Task: estimate the GGA-PBEsol result for ordered Rb₀.₅Na₀.₅BiF₄ (P2/m).
Answer: average distance from the Na site to its 8 nearest neighbors 2.663 Å